{"compound": "Cu2HgSnTe4", "space_group": "I-42m", "system": "Zn substituting for Cu, 1 in 8", "method": "HSE", "ΔE_sub [eV]": 0.06}
{"compound": "ZnO", "system": "Pd at the Zn position, 1 in 18", "method": "HSE", "remark": "doubtful: it includes the strain energy of another functional's geometry", "ΔE_sub [eV]": 4.36}
{"compound": "tetragonal La₂Ir₄AlSn₃", "space_group": "#115", "system": "Ge at the Al position, 1 in 4", "method": "HSE", "ΔE_sub [eV]": 0.30}
{"compound": "L12 Pt₃Ag", "system": "Nb at the Pt position, 1 in 24", "method": "r²SCAN+SOC", "ΔE_sub [eV]": -2.03}
{"compound": "Rb2ZnTe2", "space_group": "Ibam", "system": "Se substituting for Te, 1 in 12", "method": "r²SCAN", "ΔE_sub [eV]": -0.35}
{"compound": "monoclinic Si₃Ge₂Sn", "space_group": "#8", "system": "Bi at the Sn position (next to 4 Ge), 1 in 6", "method": "GGA-PBEsol", "remark": "doubtful", "ΔE_sub [eV]": 0.86}
{"compound": "tetragonal Au₂CuIn₂Sn", "space_group": "#115", "system": "Zn at the Cu position, 1 in 4", "method": "MACE-MPA-0 (machine-learned potential)", "ΔE_sub [eV]": -0.68}
{"compound": "PtTa₂Se₆", "system": "W at the Ta position in a sheet, 1 in 6", "method": "SevenNet-l3i5 (machine-learned potential)", "ΔE_sub [eV]": 1.60}
{"compound": "zircon-type ZrSiO₄", "system": "Sb at the Si position, 1 in 6", "method": "GGA-PBEsol", "remark": "doubtful", "ΔE_sub [eV]": 8.02}
{"compound": "triclinic TiHf₂NbTe₈", "space_group": "#1", "system": "Se at the Te position (site 8 of 8), 1 in 16", "method": "PET-OMAD-S (machine-learned potential)", "remark": "doubtful: it includes the strain energy of another functional's geometry", "ΔE_sub [eV]": -0.68}
{"compound": "rhombohedral MoB₃", "space_group": "#166", "system": "P at the B position, 1 in 24", "method": "GGA-PBEsol", "ΔE_sub [eV]": 1.81}
{"compound": "triclinic La₂Si₂O₇", "space_group": "#1", "system": "N at the O position (site 11 of 14), 1 in 28", "method": "r²SCAN", "ΔE_sub [eV]": 5.53}
{"compound": "ε-In₂S₃", "system": "Pt at the In position, 1 in 12", "method": "DFT-LDA", "remark": "doubtful: it includes the strain energy of another functional's geometry", "ΔE_sub [eV]": 1.30}
{"compound": "monoclinic Ba₂WO₃F₄", "space_group": "#9", "system": "P at the O position (site 2 of 3), 1 in 12", "method": "GGA-PBEsol", "ΔE_sub [eV]": 6.49}
{"compound": "Al2Ti2GeO9", "space_group": "C2/m", "system": "F substituting for O (site 1 of 7), 1 in 18", "method": "GGA-PBEsol", "ΔE_sub [eV]": 0.49}
{"compound": "tetragonal ZrNiSi", "space_group": "#129", "system": "Pt at the Ni position, 1 in 8", "method": "r²SCAN+rVV10", "ΔE_sub [eV]": -0.42}